At the ωB97M-V//ωB97X-D3(BJ) level, gaseous ScCp2(SH) (name: bis(cyclopentadienyl)(sulfanyl)scandium) shows a S 3p character of the orbital vacated on vertical ionization of 84 %, a Sc 3d character of the orbital vacated on vertical ionization of 10 % and a root-mean-square (RMS) radius of the orbital from which the electron is removed in vertical ionization of 1.6 angstrom.